We ran PET-MAD corrected by r²SCAN, by classical dynamics at 300 K on Ba2SrTi3O9 (barium strontium titanium oxide) [Cmm2, No. 35] and found that its linear thermal expansivity at 300 K by molecular dynamics using an interatomic potential corrected by density functional theory is 5.2 ppm/°C. When Ta2O5 (tantalum oxide) [C2/m, No. 12] (temperature: 1200) is calculated with PET-MAD corrected by r²SCAN, by classical dynamics at 300 K, the linear thermal expansivity at 300 K by molecular dynamics using an interatomic potential corrected by density functional theory is 1.4 ppm/°C. We ran PET-MAD corrected by r²SCAN, by classical dynamics at 300 K on Sr2InNbO6 [P21/c] and found that its linear thermal expansivity at 300 K by molecular dynamics using an interatomic potential corrected by density functional theory is 10.7 ppm/°C. We ran PET-MAD corrected by r²SCAN, by classical dynamics at 300 K on BeV2O6 (beryllium vanadium oxide) [P-1, No. 2] (temperature: 800) and found that its linear thermal expansivity at 300 K by molecular dynamics using an interatomic potential corrected by density functional theory is -11.5 ppm/°C.